optB88-vdW gives B2 PdAl (space group Pm-3m) a heat of formation of -0.82 eV per atom. When PdAl (phase not stated) is measured, the formation enthalpy is -39 kcal/mol (298 K).